First-principles data

PBEsol on HSE06 geometries predicts that carbon incorporated on the aluminum sublattice adjacent to chlorine incorporated on the oxygen sublattice (C_Al–Cl_O) in sapphire (Al₂O₃) (charge +1, spin 1/2, about C1 symmetry) has a combined contribution of all aluminum atoms to the net spin magnetisation of 0.05 electrons, a combined contribution of all carbon atoms to the net spin magnetisation of 0.64 electrons, a combined contribution of all chlorine atoms to the net spin magnetisation of 0.06 electrons and a combined contribution of all oxygen atoms to the net spin magnetisation of 0.24 electrons.
DD-PBE0 on HSE06 geometries gives Hf on Al's site next to Li on Al's site in wurtzite AlN (P63mc) (charge 0, spin 1/2, about C1 symmetry) a combined contribution of all aluminum atoms to the net spin magnetisation of 0.00 electrons, a combined contribution of all hafnium atoms to the net spin magnetisation of 0.00 electrons, a combined contribution of all lithium atoms to the net spin magnetisation of 0.03 electrons and a combined contribution of all nitrogen atoms to the net spin magnetisation of 0.96 electrons.